With GGA-PBEsol, we obtain for NiSbO$_{2}$ [#20] a lowest optical phonon at the zone centre (negative if imaginary) of 71.69 cm⁻¹.
With GGA-PBEsol, we obtain for ordered NaAgSe$_{0.5}$Te$_{0.5}$ [#187] a lowest optical phonon at the zone centre (negative if imaginary) of -40.73 cm⁻¹.
Calculations on Rh$_{7}$Ga [#225] (ε_[001] = +0.8%, uniaxial) with GFN1-xTB (tight binding) yield a lowest optical phonon at the zone centre (negative if imaginary) of 108.0 cm⁻¹.
With HSE, we obtain for SrMg2Bi2 [I4/mmm] (-1% biaxial strain in the (001) plane) a lowest optical phonon at the zone centre (negative if imaginary) of 54.73 cm⁻¹.
Calculations on CoNi$_{3}$Al$_{2}$ [#10] with GGA-PBEsol yield a lowest optical phonon at the zone centre (negative if imaginary) of 104.1 cm⁻¹.
Calculations on ordered GaP$_{0.5}$As$_{0.25}$Sb$_{0.25}$ [#115] with GGA-PBEsol yield a lowest optical phonon at the zone centre (negative if imaginary) of 53.92 cm⁻¹, a mean lattice thermal conductivity at 300 K of 22.61 W/(m K), a lattice thermal conductivity across the c axis at 300 K of 24.81 W/(m K), a lattice thermal conductivity along the c axis at 300 K of 18.21 W/(m K) and a mean lattice thermal conductivity at 300 K with a single isotope of each element of 23.13 W/(m K).
Calculations on Mg$_{2}$ZnCd$_{3}$Se$_{3}$Te$_{3}$ [#8] with HISS yield a lowest optical phonon at the zone centre (negative if imaginary) of 43.50 cm⁻¹.
With GGA-PBEsol, we obtain for AgPS [#62] (at p = 3 GPa) a lowest optical phonon at the zone centre (negative if imaginary) of -39.73 cm⁻¹.